Simulation summary

We ran rev-vdW-DF2 on the band of the symmetric C-H stretch of CH3 bonded to Si (3 modes per cell) at the reacting site after the step O-H* + SiMe3(NMe2) → O-SiMe3* + HNMe2 on a-InGaZnO4 surface at a coverage of 6.9 OH/nm² (cell area 1.2 nm²) (remark: not checked against measurements; one small patch, and a learned potential made the glass; the product may have lower forms) and found that its integrated IR absorption intensity per cell, polarised along the surface normal is 5.1 km/mol. We ran DD-PBE0 on HSE06 geometries on the Zr_Al-H_i associate in corundum (aluminium oxide) (charge -2, spin 1, about C3 symmetry, nucleus: Al with 6 O at 1.84 to 1.98 Å, 4.77 Å from the atom with the most spin, mean of 3 alike) and found that its local spin population from Voronoi analysis is 0.002 electrons. When Ag_i in zircon-type hafnium(IV) silicate is calculated with DFT-HSE06 (remark: a lower state may be missing; the carriers may be the host's own; less sure for a partly filled d or f shell; the host's gap may be too narrow; this method missed its lab check), the (+1/+2) thermodynamic transition level above the valence band edge is 1.26 eV, the (+1/+2) thermodynamic transition level below the conduction band edge is 5.99 eV, the (-1/+1) thermodynamic transition level above the valence band edge is 5.44 eV and the (-1/+1) thermodynamic transition level below the conduction band edge is 1.80 eV. We ran transition-state theory on RPBE//r2SCAN+rVV10 on the reaction PH3(g) → PH2* + H* (dissociative adsorption; PH2 goes to the B atom and H to the Ge atom) at the two atoms of one dimer (bare Ge and bare B) on clean Ge(001)-2×1 (2.56 nm² cell) (remark: r2SCAN+rVV10 missed its lab check on barriers) and found that its log10 of the rate in s⁻¹ per unoccupied site for gas-phase reactant at 1 Torr crossing the barrier at 400 °C is 1.4, its log10 of the rate in s⁻¹ per unoccupied site for gas-phase reactant at 1 Torr crossing the barrier at 500 °C is 1.5, its log10 of the rate constant in s⁻¹ from the adsorbed state at 300 °C is 6.6, its log10 of the rate constant in s⁻¹ from the adsorbed state at 400 °C is 7.5 and its log10 of the rate constant in s⁻¹ from the adsorbed state at 500 °C is 8.3.